PbLu₆Bi₉Te₂₄ (space group Cm, monoclinic)
functional: r2SCAN+rVV10
crystallographic density Dx: 7.57 g/cc
formation energy ΔEcp relative to the most competing phases: 29 meV atom⁻¹
atomization energy per atom: 3.57 eV atom⁻¹
electronic density of states at the Fermi level N(EF): 0.17 per eV per atom

MoGe2 (space group C2/m)
functional: LDA
crystallographic density Dx: 8.60 g/cc
formation energy ΔEcp relative to the most competing phases: 81 meV atom⁻¹
electronic density of states at the Fermi level N(EF): 0.33 per eV per atom
experimental value: MoGe2 (β, MoSi2 type, I4/mmm): density 8.91 g/cm³ (calculated from X-ray cell)

Ge₂Si₅H₂ (space group Cmcm, orthorhombic)
functional: r2SCAN+D4
crystallographic density Dx: 2.88 g/cc
formation energy ΔEcp relative to the most competing phases: 26 meV atom⁻¹

H₂SiCO (space group Pnma, orthorhombic)
functional: r2SCAN+rVV10
crystallographic density Dx: 2.00 g/cc
formation energy ΔEcp relative to the most competing phases: 36 meV atom⁻¹
atomization energy per atom: 5.08 eV atom⁻¹

BiAsO₃ (space group P2₁/c, monoclinic)
functional: r2SCAN
crystallographic density Dx: 6.50 g/cc
atomization energy per atom: 4.05 eV atom⁻¹

PdPS (space group Pbcn, orthorhombic)
functional: r2SCAN+rVV10
crystallographic density Dx: 5.18 g/cc
formation energy ΔEcp relative to the most competing phases: -60 meV atom⁻¹
atomization energy per atom: 4.20 eV atom⁻¹
experimental value: density 5.23 g/cm³ (PdPS type, 298 K, X-ray density)

Al₄Si₃O₁₂ (space group P2₁2₁2, orthorhombic)
functional: r2SCAN
crystallographic density Dx: 3.71 g/cc
atomization energy per atom: 6.39 eV atom⁻¹

TaS2 (space group P63/mmc)
functional: r2SCAN
crystallographic density Dx: 6.61 g/cc
formation energy ΔEcp relative to the most competing phases: -20 meV atom⁻¹
atomization energy per atom: 5.82 eV atom⁻¹
electronic density of states at the Fermi level N(EF): 0.55 per eV per atom
experimental value: density 6.86 g/cm³ (hexagonal); TaS2 (phase not stated): cohesive energy 5.87 eV per atom